Simulation summary

[HISS] Al₂BaTe₄ (space group P4/nbm, No. 125): calculated band gap = 2.7 eV
[r2SCAN+SOC] AlYZr (space group P4/nmm, No. 129): calculated band gap = 0.0 eV
[HISS] Ga₂LaSc (space group P4/mmm, No. 123), uniaxially strained by -0.5% along [001]: calculated band gap = 0.0 eV
[HSE06] CaGaN₃Sr₂ (space group P4/mmm, No. 123), sheared by +1.8% between the [110] and [001] axes: calculated band gap = 0.4 eV
[BEEF-vdW] Mg₂PbSeSnTe₃ (space group Pm, No. 6): calculated band gap = 1.1 eV
[HSE06] Be₂SSe (space group P4̄m2, No. 115), ε_biax = -1% in the (100) plane: calculated band gap = 3.4 eV
[HSEsol] xenotime-type LuO₄P, P = 6 GPa: calculated band gap = 8.2 eV; vs experimental value: LuO4P (I41/amd) at ambient pressure: band gap = 8.27 eV (approximate)
[r²SCAN] CrH₆Na₃ (space group R3̄, No. 148): calculated band gap = 3.1 eV